First-principles data

| crystal | space group | theory | atomic volume [A^3/atom] |
|---|---|---|---|
| Fe2Te | Cmcm, no. 63 | r2SCAN+rVV10 | 19.0 |
| K2Cu2ZrTe4 | P42/nnm | DFT (r2SCAN) | 30.9 |